When the reaction Ru(C6H6)(tmm)* → Ru(CH2C(CH)CH2)(C6H6)* + H* on Ru(0001) precovered with 10.1 H per nm² (1.59 nm² cell, tmm: trimethylenemethane) is calculated with rev-vdW-DF2 (remark: this method missed its lab check on clean surfaces' barriers; the search may have missed a lower arrangement of the layer; any barrier to entering the layer is left out), the energy of the transition state relative to the gas-phase reactant is -0.88 eV.